Computed values

Q: What does GGA-PBEsol give for a sheet of Mo1 S1 Se1 Te2 W1 (remark: doubtful: it includes the strain energy of another functional's geometry)?
A: The ΔE_mix vs. isostructural 2D WMoS2Te2 and 2D WMoSe2Te2 is -2.802 meV atom⁻¹.

Task: estimate the GGA-PBEsol result for orthorhombic Ca1 Cd1 O8 S2 (Amm2).
Answer: a-axis lattice constant 6.929 Å, b-axis length 6.901 Å, lattice constant c 6.214 Å, ρ_calc 3.851 g/cm3, mean NN distance 1.621 Å and closest atom–atom distance 1.481 Å

Q: What does GGA-PBE give for HfTiVMoO8 (P2)?
A: The electronic DOS in a window of about ±0.4 eV centered on the Fermi energy is 0.450 states/eV per atom, the spin polarisation in the vicinity of the Fermi level is 79.81 % and the largest on-site spin moment is 1.486 Bohr magnetons.

Task: estimate the GGA-PBE result for phosphorus on the antimony site in In1 Sb1 (1 of 16 replaced).
Answer: a-axis lattice constant 6.595 Å, average nearest-neighbor distance at the 4-coordinate dopant site 2.642 Å and per-atom volume change ΔV/V0 -1.992 %

Task: estimate the HSE result for rock-salt PbSe (Fm-3m).
Answer: calculated energy band gap 0.88 eV
In the lab, it shows a band gap of 0.28 eV (300 K).

Task: estimate the HSE03 result for a sheet of Al3 Ga1 In2 Se6 (remark: doubtful).
Answer: CBM depth below vacuum 3.57 eV

Q: What does HSE03 give for the (11-20) trigonal ordered Cd0.5Zn0.5O surface (P3m1) (5.1 Å thick layer)?
A: The calculated energy band gap is 2.29 eV.

Task: estimate the GGA-PBE result for the (10-10) trigonal Cd3 S2 Se3 Te1 Zn3 surface (P31m) (6.3 Å thick layer).
Answer: CBM depth below vacuum 3.82 eV

Q: What does GGA-PBEsol give for a sheet of P1 Te2 Ti2?
A: The electronic DOS in a window of about ±0.4 eV centered on the Fermi energy is 0.476 states/eV per atom.

Task: estimate the GGA-PBE result for the (100) tetragonal Al4 Sr1 surface (I4/mmm) (8.9 Å thick layer).
Answer: surface energy σ 0.79 J m⁻²

Q: What does GGA-PBEsol give for monoclinic ordered Hf0.5Ti0.5O2 (Pc)?
A: The ρ_calc is 7.458 g/cm3, the mean NN distance is 1.914 Å, the a-axis lattice constant is 4.942 Å, the b-axis length is 4.957 Å, the lattice constant c is 5.314 Å and the angle between the a and c axes of the conventional cell is 96.78 deg.
Experiment gives Hf0.5Ti0.5O2 (Pbcn) a density of 7.21 g/cm³.

Q: What does PW91 give for the (001) Ruddlesden-Popper Ba2SnO4 surface (13.2 Å thick layer)?
A: The valence band maximum below the vacuum level is 3.76 eV.

Q: What does r²SCAN give for indium on the zinc site in trigonal ordered Mg0.5Zn0.5O (P3m1) (1 of 9 replaced)?
A: The a-axis lattice constant is 3.286 Å, the lattice constant c is 5.187 Å, the average nearest-neighbor distance at the 4-coordinate dopant site is 2.105 Å and the per-atom volume change ΔV/V0 is 2.550 %.

Q: What does r2SCAN+D3(BJ)-ATM give for the (11-20) hexagonal Li1 Nb1 O2 surface (P63/mmc) (5.7 Å thick layer) (remark: doubtful: it includes the strain energy of another functional's geometry)?
A: The surface energy σ is 2.57 J m⁻².

Task: estimate the GGA-PBE result for the (010) surface of gamma-TeO2 (P212121) (5.1 Å film).
Answer: CBM depth below vacuum 2.79 eV

Q: What does SevenNet-0 (machine-learned potential) give for monoclinic Al1 Cu3 In2 O6 (C2/m) (remark: without LO-TO splitting)?
A: The maximum zone-center phonon frequency (no LO-TO splitting) is 687 1/cm.